First-principles data

## zinc chromium germanide (Zn2CrGe2) (space group Imm2)
GGA-PBE results
remark: doubtful: it includes the strain energy of another functional's geometry
heat of formation: 0.25 eV/atom

## Pt-Ni-Cu-Al compound PtNiCu2Al4 (space group Pmmm)
GGA-PBE results
heat of formation: -0.51 eV/atom